{"formula": "Sr₆Cu₅AgZn₆", "sg": "P6̄", "xc": "BEEF-vdW", "remark": "doubtful: it includes the strain energy of another functional's geometry", "ΔE_mix vs. P6̄2m SrAgZn and P6̄2m SrCuZn [meV atom⁻¹]": -0.747}